Crystal & Space group & Functional & Result \\
\hline
Rb2HgO2 & I4/mmm & r²SCAN & magnitude of the Hg quadrupole coupling constant 755 MHz; highest nuclear quadrupole resonance frequency of mercury 378 MHz \\
Ce3AgS6 & Cmc2_1, #36 & r2SCAN shifted to the HSE06 gap & direct absorption edge (α = 10 μm⁻¹) 1.34 eV \\